Computed values

1. ilmenite-type zinc metastannate(0001) slab, film 19.1 angstroms in thickness: PBE+D3(BJ) electron affinity (EA) 5.52 eV
2. MnP-type PdGe (Pnma), Si substituting for Ge, 12.5% Si: PBE (remark: doubtful: differences from other cells or methods may come from unequal k-meshes, smearings or other settings) average DOS within approximately ±0.4 eV of the Fermi level 0.306 states/eV per atom